DFT results

Crystal & Space group & System & Theory & Remark & Result & experimental value \\
\hline
Si at the (11-23)[1-100] symmetric tilt grain boundary of hcp Ru & - & one solute atom per 0.83 nm² & RPBE & only its sign in r2SCAN was checked against measurements & Rice-Wang ΔW_sep per solute, most favorable free-surface site on either side of the fracture (< 0 embrittling) -0.72 eV & - \\
clean TiN(100) & - & reaction [C4H10O3Si]H* + MoO2Cl2 → [C4H10O3Si]MoOCl2(OH)* at a full inhibitor layer of butyltrihydroxysilane (bound by Si(nBu)(OH)3 → SiC4H11O3* + ½ H2; 5.6 per nm²), less one molecule per cell,, 1.78 nm² cell & r²SCAN+rVV10 & not checked against measurements & adsorbed-product state energy with respect to the isolated reactants -2.05 eV & - \\
amorphous SiO2 with 4.1×10¹⁴ OH/cm² & - & reaction O-SiH(NMe2)2* + H2O → O-SiH(NMe2)(OH)* + HNMe2 (co-reactant's ligand exchange; following O-H* + SiH(NMe2)3 → O-SiH(NMe2)2* + HNMe2; the grafted Si is bonded to one O of the surface), 1.45 nm² cell & ωB97M-V//r²SCAN+rVV10 & r2SCAN+rVV10 missed its lab check on barriers; a higher saddle may lie on the way; one patch of a glass that a learned potential made & activation energy with respect to the adsorbed reactant 0.48 eV; transition-state energy relative to the separated reactants 0.01 eV; overall reaction barrier, maximum energy rise from any state to a subsequent state, including product desorption 0.48 eV & - \\
TaN & P-6m2 & WC-type structure, in compression along [0001], other stresses relaxed & RPBE & - & compressive true stress σ_true at 0.8% compressive strain 5.96 GPa; compressive true stress σ_true at 2% compressive strain 15.4 GPa; compressive true stress σ_true at 4% compressive strain 32.4 GPa; compressive true stress σ_true at 6% compressive strain 51.5 GPa; compressive true stress σ_true at 8% compressive strain 72.6 GPa; compressive true stress σ_true at 10% compressive strain 95.9 GPa & - \\
H-terminated Si(111) (one H per surface Si atom) & - & etch step (*Si)SiHCl2 + H2O(g) → *SiH + SiHCl2(OH)(g) (H2O breaking the last Si-Si back bond), 1.15 nm² cell & HSE06-D3(BJ)//r²SCAN+rVV10 & not checked against measurements & adsorption energy E_ads before reaction (negative = exothermic) -0.19 eV; E_rxn (non-interacting products minus non-interacting reactants) -0.43 eV; reaction energy ΔEr (free reactants to adsorbed products, desorption excluded) -0.71 eV; desorption energy of the gas-phase product 0.28 eV & - \\
InGaZnO4 & P2/m & Zn_{Ga}, Ga and Zn ordered in rows, charge +1, spin 1, about Cs symmetry, nucleus: O with 2 Ga at 1.91 to 2.15 Å and 2 Zn at 1.97 to 2.01 Å, 2.61 Å from the atom with the most spin, mean of 2 alike & r²SCAN on HSE06 geometries & a mean over unlike nuclei or directions; the sign means little, as η is near 1 & ¹⁷O CQ -2.35 MHz & - \\
NO adsorbed on a free monolayer of h-BN & - & coverage 0.74 per nm², intact & HSE06-D3//r²SCAN+rVV10 & not checked against measurements & ΔE_ads (negative means binding) -0.11 eV & - \\
free-standing (011) slab of polar orthorhombic (Pca21) HfO2 with 8 cation layers & - & polar axis c, with 4 H2O taken up on each face and 1 × (H⁺ taken off on the positive face and H⁺ added on the negative face) per 37 Å² cell & r²SCAN+rVV10 & not checked against measurements & mean bond length of oxygen with 3 cation neighbours on the positively polarised face 2.10 Å; average Bader charge on O atoms bonded to 3 cations at the positively polarized surface -1.31 e; average M–OH bond length for OH attached to 1 metal center at the P+ surface 2.08 Å; average QTAIM charge of OH with 1 cation neighbor at the surface with positive polarization charge -0.67 e; d_avg(OH–cation) for 2-fold coordination at the positive polar surface 2.12 Å; mean q_Bader of OH bound to 2 cations (P+ surface) -0.69 e & - \\
Cl loss from SiCl3OC(CH3)(CHC(CH3)(O))* to give SiCl2OC(CH3)(CHC(CH3)(O))* + Cl* on RhSi(011) (MnP-type, Si-terminated, axis convention b < a < c) & - & - & harmonic transition-state theory on r²SCAN+rVV10//rev-vdW-DF2 & the same calculation in rev-vdW-DF2 missed its lab check on barriers; a lower, chelated state may have been missed & log10 of the forward rate coefficient in s⁻¹ at 200 °C 2.4; log10 of the forward rate coefficient in s⁻¹ at 300 °C 4.1; log10 of the forward rate coefficient in s⁻¹ at 400 °C 5.3 & - \\
rock-salt MgO & - & Sn_{Mg}, charge +2, no free-carrier scattering & r²SCAN + T-matrix and Boltzmann transport & this method missed its lab check on dopants that give free carriers; the defect's scattering is probably a little low & defect concentration for a 10% reduction in lattice thermal conductivity at 300 K 2.2e+19 cm^-3; defect concentration for a 50% reduction in lattice thermal conductivity at 300 K 3.3e+20 cm^-3 & - \\
hydroxylated α-Al2O3(0001), with 15.3 bridging OH per nm² & - & band of the rock of CH3 bonded to N (mixed with the bend of OH bonded to two Al; the 2nd highest in wavenumber of 3 such; 2 modes per cell) at the reacting site after the step O-H* + SiMe2(NMe2)2 → O-SiMe2(NMe2)* + HNMe2, 1.4 nm² cell & PBEsol & not checked against measurements; the product may have lower forms & IR intensity per cell with the field normal to the surface 1.9 km/mol & - \\
single Pd adatom on a pseudomorphic monolayer Pd film on Mo(110) & - & - & RPBE & the same calculation in r2SCAN+rVV10 missed its lab check on metal adatoms; the added element's arrangement is assumed & adsorption energy relative to the free atom (negative = bound) -2.302 eV & - \\
monoclinic Ga2O3 (β phase, C2/m) with a substitutional Cl density of 9.5×10²⁰/cm³ (1.67% of the O lattice sites) & - & periodic array of neutral dopants, site beside 3 Ga (1 of them tetrahedral), at the undoped r2SCAN lattice, no spin-orbit coupling & TASK on r²SCAN geometries & the same calculation in HSE06 missed its lab check & electron optical effective mass along a from the rigid bands of the pristine host at equal carrier density 0.456 m₀; rigid-band optical effective mass of the undoped host along the b axis at the same electron density 0.433 m₀; m_opt along c* of the pristine host under rigid-band electron doping to the same carrier concentration 0.427 m₀ & - \\
CH2NCH2CH2N/NiAl(110) with mixed Al/Ni termination & - & - & RPBE//rev-vdW-DF2 & the same calculation in rev-vdW-DF2 missed its lab check & reaction energy to form it from the gases CH4, NH3 and H2 5.21 eV & - \\
W2C & Pbcn & - & r²SCAN+rVV10//rev-vdW-DF2 & not checked against measurements & enthalpy of formation -0.02 eV per atom & W2C (hexagonal): formation enthalpy -26.4 kJ/mol (298 K) \\
the aqueous equilibrium [Cd(H2O)7]²⁺ + Cl⁻ ⇌ [CdCl(H2O)5]⁺ + 2 H2O & - & - & r²SCAN-D4/SMD//B3LYP-D4 with no outer waters & the same calculation in ωB97M-V/SMD missed its lab check; the method's mean absolute error on like measurements is 8.8 log units & log10 of the complex formation constant at 25 °C 11.1 & - \\
CH3CH2CH2C/Rh(111) adsorption system & - & - & rev-vdW-DF2 & - & shortest interfacial C–Rh bond, adsorbate C to surface Rh 1.98 Å; maximum C-C bond length within the adsorbate 1.54 Å & - \\
O at the Ir(111)/β-Si3N4(0001) coincidence interface & - & most stable interstitial site, one solute atom per 1.60 nm², matched at 25:3 surface cells, rotated by 30°, Si3N4 strained by 3.2% and 3.2% & r2SCAN & not checked against measurements; an idealized interface, with no sites tried inside the Si3N4 & segregation energy ΔE_seg from a bulk Ir substitutional site (negative if bound) -3.10 eV & - \\
beta-Si3N4 & - & Ti_{Si} & G₀W₀@r²SCAN + r²SCAN relaxation energies & less sure for a partly filled d or f shell; the carriers may be the host's own; a charge may not be stable; the host's gap may be too narrow; not converged with the cell's size; not checked against measurements & (-/2-) CTL above the VBM 5.75 eV & - \\
Nb5Ge3 & P63/mcm & r2SCAN structure & HSE06 & - & (ρ₀λ)_a, constant mean free path 36.7 ×10⁻¹⁶ Ω m²; ρλ along the c axis at constant λ 20.7 ×10⁻¹⁶ Ω m²; resistivity scaling figure of merit ρλ (constant-λ approximation, from orientation-averaged σ) 29.2 ×10⁻¹⁶ Ω m² & - \\
surface decomposition of Al(CH3)I2* to Al(CH3)I* + I* on the Al termination of Al3Ti(110) & - & - & rev-vdW-DF2 & - & aluminum-iodine distance in the activated complex (bond being broken) 3.20 Å; transition-state imaginary-mode wavenumber with immobile slab atoms, sign dropped 22 cm-1; net adsorbate charge at the transition state from Bader analysis -1.06 e; zero-point vibrational energy correction to the forward reaction barrier 0.00 eV & - \\
superlattice built from repeated rutile TiO2/HfO2 (001) bilayers & - & 1 and 3 cation planes in turn, stress-free, space group Cmmm & HSE06 on r²SCAN+rVV10 geometries & not checked against measurements & calculated band-gap energy 4.29 eV & - \\
gaseous isobutene & - & C atom (bonded to 2 H and C), isolated molecule & HSE06 ΔSCF on r²SCAN+rVV10 geometries & - & C 1s photoelectron peak position on a vacuum-referenced binding-energy scale calibrated with one experimental line 289.81 eV; C 1s CLS relative to C coordinated to 4 H in an isolated CH4 molecule -1.03 eV & - \\
LaNiSi2 & Cmcm & r2SCAN structure, axes c < a < b & LAK + Boltzmann transport with a constant mean free path & not checked against measurements & three-axis average of the transverse orbital MR at a field-mean free path product of 100 T nm 2.1 %; three-axis average of the transverse orbital MR at a field-mean free path product of 1000 T nm 43 %; longitudinal orbital MR (three-axis average, field × mean free path = 100 T nm) 0.93 %; longitudinal orbital MR (three-axis average, field × mean free path = 1000 T nm) 17 % & - \\
gaseous GeF4(py) & - & py: pyridine & PBE0-D3(BJ) & - & total dipole moment 8.78 D; HOMO energy, E_HOMO -8.92 eV; calculated HOMO–LUMO gap 6.57 eV; zero-point vibrational energy (ZPVE) 266.8 kJ mol⁻¹; standard absolute molar entropy, 298 K 439 J/(mol K); strongest infrared absorption peak, harmonic wavenumber 728 cm-1 & - \\
decomposition SiF3I* → SiF2I* + F* over Si-terminated IrSi(011), indexed with b < a < c & - & - & rev-vdW-DF2 & not checked against measurements & energy change of the surface reaction, each species adsorbed on its own -1.59 eV & - \\
amorphous indium gallium zinc oxide with an atomic ratio of In:Ga:Zn = 3:1:2 & - & H on metal at interstitial H (charge -1) & HSE06 on r²SCAN geometries & such values missed their lab check, which had only other elements; a learned potential made the glass; some sites aren't minima in HSE06; some sites include a lasting rearrangement of the glass; most sites probably have a lower form & ²H C_Q magnitude (mean of 22 sites) 0.060 MHz; minimum magnitude of the ²H quadrupolar coupling constant C_Q over 22 sites 0.028 MHz; largest absolute ²H quadrupole coupling constant C_Q among 22 sites 0.079 MHz; 1σ dispersion in the magnitude of C_Q (e²qQ/h) for ²H over 22 sites 0.013 MHz; size of the quadrupole coupling C_Q of ²H (mean over the 3 sites where it's bonded to 1 In) 0.059 MHz; size of the quadrupole coupling C_Q of ²H (mean over the 4 sites where it's bonded to 1 In and 1 Ga) 0.068 MHz & - \\